Calculated properties

We ran HSE06 band edges on the r²SCAN+rVV10 line-up on a shorted capacitor of wurtzite Al0.67Sc0.33N (0001) between Ti-ended TiN(111) electrodes (8 cation planes thick, ordered alloy with zigzag chains of the rarer cation, rock-salt TiN strained to fit the film, single domain, with Si in place of all the outermost cations at its top interface, polarized away from the top interface) (remark: this method missed its lab check; the electrode is strained by up to 5.6%; an interface reacted; carriers spilled into the film in r2SCAN+rVV10, so barriers and fields reflect a pinned band edge, not the interface) and found that its electron barrier Φe at the interface with negative bound polarization charge is -0.10 eV, its φBn at the interface where P points from the film into the electrode is 2.23 eV, its hole SBH at the interface on the tail side of the polarization vector is 4.54 eV and its hole SBH at the interface on the head side of the polarization vector is 2.21 eV. We ran B3LYP-D4/C-PCM with no outer waters on [VO(C₂H₄NO₂)(H₂O)₃]+ in water (distorted octahedral, doublet, ligand bound by 1 amine N and 1 carboxyl O; ligand, in any protonation state: glycinate) and found that its highest harmonic vibrational frequency is 3828 cm⁻¹. When a primary knock-on tungsten atom in WS₂ (2H polytype, bonded to 6 S, 150-atom cell at 0 K, at r2SCAN+rVV10's lattice, kicked about 3° off [0001], 48° from pointing at a bonded neighbour, on a line that passes 0.2 Å from the S atom 4.7 Å ahead, one trajectory after a recoil of 15.7 eV) is calculated with HSE06 on r²SCAN geometries (remark: not checked against measurements; run without spin, though a magnetic state lies lower), the excess energy of the relaxed damaged cell over the undamaged cell is 9.12 eV. When an ordered substitutional alloy with As occupying 1/16 of the Cu sites in Cu (Fm3̄m) (neutral Cu15As cell of symmetry Im-3m, in tension along [110], other stresses relaxed) is calculated with r²SCAN, the d(Cu–Cu) (most elongated Cu–Cu bond, tensile strain ε = 8.8%) is 2.814 Å and the d(Cu–Cu) (most elongated Cu–Cu bond, tensile strain ε = 10%) is 2.846 Å. When SnO₂ (P4₂/mnm) (rutile-type structure, in tension along [100], other stresses relaxed) is calculated with GGA-PBEsol (remark: not checked against measurements; in r2SCAN an instability sets in before the peak), the critical engineering strain εc at peak tensile stress is 27.5 %. When perovskite-phase SrZrO₃ with 1 zinc and 2 niobium co-substituted for zirconium in every 8 formula units (lowest arrangement found, stress-free, space group P-1, pseudocubic axes a ≤ b ≤ c, single domain at 0 K and fixed strain) is calculated with r²SCAN+rVV10 with PBEsol's Born charges and ε∞ (remark: this method missed its lab check), the isotropic average of the static dielectric tensor is 45.9, the static dielectric constant along a is 45.2, the static κ along the b axis is 46.4 and the static dielectric tensor component εcc is 46.1. When HI* on Al₃Ti(110) (Al-terminated) with 6.4 I per nm² pre-adsorbed (1.4 nm² cell) is calculated with rev-vdW-DF2 (remark: this method missed its lab check on clean surfaces; an adsorbed state may be short-lived; the layer has a lower arrangement that the search missed), the coverage-induced change in adsorption energy from the clean surface (positive if weaker) is 0.02 eV. When a parallel bilayer of GaSe-type AlS on GaS with its upper layer shifted 5/6 of the cell's long diagonal from AbbA AbbA stacking (sites lettered from the bottom, anions in capitals, strained to a common lattice, AbbA BccB is at 1/3) is calculated with r²SCAN+rVV10 (remark: not checked against measurements), the sliding energy measured from the AbbA BccB registry is 36.55 meV per unit cell, the interlayer separation measured between the facing planes of atoms is 3.571 Å and the electrostatic potential offset between vacuum plateaus (top minus bottom) is 14.5 mV.